formula	symmetry	functional	remark	formation energy from the elements [eV per atom]
trigonal MnInCaF6	#149	DFT (LDA)	doubtful: it includes the strain energy of another functional's geometry	-2.9